We ran r2SCAN on HSE06 geometries on a pair made of a substitutional O impurity at the N site and a substitutional Ge impurity at the Al site in wurtzite aluminum nitride (charge +1, spin 1/2, about Cs symmetry, nucleus: N with 1 Ge at 1.90 Å and 3 Al at 1.90 to 1.93 Å, 1.9 Å from the atom with the most spin) (remark: this charge is never the stable one; in a test radical the isotropic part was over 25% off the all-electron value) and found that its ¹⁴N Fermi contact hyperfine constant is 33.0 MHz and its ¹⁴N anisotropic hyperfine constant b (A∥ = a + 2b) is 5.67 MHz.